r2SCAN+rVV10 predicts that a 3-atom gold cluster on oxygen-covered Ru(0001) (1/4 monolayer, hcp hollows, 2×2) (no reaction with the surface) (remark: this method missed its lab check; the slab's magnetism may be an artefact) has an energy of the heaped or upright form less the flat-lying form of 0.55 eV.
r2SCAN+rVV10 predicts that a 5-atom Ru cluster on bare β-Si3N4(0001) (unreacted with the surface) (remark: this method missed its lab check; the surface is metastable, as it has a lower form) has an energy of the heaped or upright form less the flat-lying form of 0.92 eV.
DFT (PBEsol) predicts that Pd 3-atom cluster supported on TiN(111) with a complete NH layer occupying the next layer of N sites (no reaction with the surface) (remark: the same calculation in r2SCAN+rVV10 missed its lab check; a lower flat form between the capping groups may have been missed; an idealized termination) has an energy of the heaped or upright form less the flat-lying form of -0.43 eV.
DFT (PBEsol) gives 5-atom Cu cluster on α-SiO2(101) (cristobalite) with a surface F density of 4.9 nm⁻² (no reaction with the surface) (remark: the same calculation in r2SCAN+rVV10 missed its lab check; the program warned about an electronic state) an energy of the heaped or upright form less the flat-lying form of -0.22 eV.
DFT (PBEsol) predicts that Ta_5 adsorbed on a 2D h-BN monolayer (no reaction with the surface) (remark: the same calculation in r2SCAN+rVV10 missed its lab check) has an energy of the heaped or upright form less the flat-lying form of -0.94 eV.
DFT (PBEsol) gives W_3 on θ-TaN(0001) terminated by 1 ML NH at the next N sites (no reaction with the surface) (remark: the same calculation in r2SCAN+rVV10 missed its lab check; rests on an intact structure that is metastable against reacting with the surface; an idealized termination) an energy of the heaped or upright form less the flat-lying form of -3.19 eV.
DFT (PBEsol) gives a cluster of 3 In atoms on the 2×1-reconstructed Si(100) surface with one H adsorbed on each dimer atom (no reaction with the surface) (remark: the same calculation in r2SCAN+rVV10 missed its lab check; rests on an intact structure that is metastable against reacting with the surface; the flat form isn't level) an energy of the heaped or upright form less the flat-lying form of 0.85 eV.
HSE06+D3(BJ)//r2SCAN+rVV10 predicts that Pt6 cluster adsorbed on the clean (-111) surface of monoclinic HfO2 (no reaction with the surface) (remark: the same calculation in r2SCAN+rVV10 missed its lab check; rests on an intact structure that is metastable against reacting with the surface; the flat form isn't level) has an energy of the heaped or upright form less the flat-lying form of -0.39 eV.
RPBE gives copper cluster containing 5 atoms, supported on rhodium(111) (no reaction with the surface) (remark: the same calculation in r2SCAN+rVV10 missed its lab check) an energy of the heaped or upright form less the flat-lying form of 0.74 eV.
rev-vdW-DF2 predicts that Mo_4 cluster on monolayer WSe2 (no reaction with the surface) (remark: the same calculation in r2SCAN+rVV10 missed its lab check; rests on an intact structure that is metastable against reacting with the surface) has an energy of the heaped or upright form less the flat-lying form of -0.40 eV.
rev-vdW-DF2 predicts that Rh2 adsorbed on the fluorinated α-Al2O3(0001) surface with 15.3 bridging F atoms per nm² (no reaction with the surface) (remark: the same calculation in r2SCAN+rVV10 missed its lab check; the flat form isn't level) has an energy of the heaped or upright form less the flat-lying form of -0.02 eV.
DFT (PBEsol) gives Nb_6 cluster on monolayer MoS2 (no reaction with the surface) (remark: the same calculation in r2SCAN+rVV10 missed its lab check) an energy of the heaped or upright form less the flat-lying form of -2.09 eV.
DFT (PBEsol) gives W_6/W2N(001), tetragonal β-Mo2N prototype, unterminated (no reaction with the surface) (remark: the same calculation in r2SCAN+rVV10 missed its lab check; a larger cell may hold a lower, longer shape; rests on an intact structure that is metastable against reacting with the surface; the surface is metastable, as it has a lower form) an energy of the heaped or upright form less the flat-lying form of -0.12 eV.
DFT (PBEsol) gives a 5-atom Ir cluster on bare GaN(10-10) (unreacted with the surface) (remark: the same calculation in r2SCAN+rVV10 missed its lab check; a larger cell may hold a lower, longer shape) an energy of the heaped or upright form less the flat-lying form of -0.10 eV.
r2SCAN+rVV10 gives aluminum cluster containing 6 atoms, supported on copper(100) (no reaction with the surface) (remark: this method missed its lab check; a larger cell may hold a lower, longer shape) an energy of the heaped or upright form less the flat-lying form of 0.71 eV.
r2SCAN+rVV10 predicts that the RuO2(110)-supported Co_4 cluster (bare support) (no reaction with the surface) (remark: this method missed its lab check; the slab's magnetism may be an artefact) has an energy of the heaped or upright form less the flat-lying form of 1.01 eV.